First-principles data

Within vdW-DF-cx, SrBi₂O₄ (C2/m) (+2% [001] uniaxial strain, lateral dimensions fixed) is found to have a theoretical smallest direct gap of 2.768 eV.
LaNbSe₄ (I4₁/a) was studied in MACE-MPA-0 (machine-learned potential), where its volume per atom equals 29 Å³/atom.
Within r2SCAN+rVV10, CoPdSi₂ (Pmc2₁) is found to have a density of states N(E) averaged over approximately E_F ± 0.2 eV of 0.260 states/eV per atom.
Sc₄Ga₃N₇ (R3m) was studied in r2SCAN, where its volume per atom equals 11 Å³/atom.
MgPo (F-43m) was studied in PET-MAD-S 1.6 (machine-learned potential), where its formation enthalpy equals -0.8 eV/atom.
SnPbGe₂Te₆ (P312) (-0.5% biaxial strain parallel to (0001)) was studied in r2SCAN+rVV10, where its density of states N(E) averaged over approximately E_F ± 0.2 eV equals 0.284 states/eV per atom, its strain-induced change in total energy equals 0.399 meV atom⁻¹ and its mean in-plane stress (negative in compression) equals -0.373 GPa.
Ge₂BiNbO₆ (R3) was studied in N12-SX, where its theoretical electronic band gap equals 2.8 eV.
Within r2SCAN+D3(BJ), 3R-InSe (pressure: 2 GPa) is found to have a length of lattice vector a of 3.969 Å, a c-axis lattice parameter of 24.46 Å, a volumetric mass density of 5.785 g/cm³, a mean nearest-neighbor separation of 2.623 Å, a shortest In nearest-neighbour distance of 2.622 Å and a first-shell In bond distance (max.) of 2.755 Å. When InSe (rhombohedral, R3m) at ambient pressure is measured, the density is 5.53 g/cm³. When InSe (γ-3R, R3m) at ambient pressure is measured, a = 4, c = 24.946 Å (single crystal).
Within SOGGA, AgHg₂InS₄ (I-42m) ([001] axis strained uniaxially by +3%) is found to have a theoretical electronic band gap of 0.0 eV.
Within HSE06, MnCo₂CuN (P4/mmm) (remark: without LO-TO splitting) is found to have a highest optical phonon frequency at Γ of 727 cm-1.
L12 Pt₃In (Pm-3m) ([111] axis strained uniaxially by +1.5%) was studied in PET-OMAD-S (machine-learned potential) (remark: without LO-TO splitting), where its highest optical phonon frequency at Γ equals 184 cm-1.
Within PBEsol, Mg2Cd2HgTe5 (R3m) (at 4.5 GPa) is found to have a theoretical electronic band gap of 0.8 eV.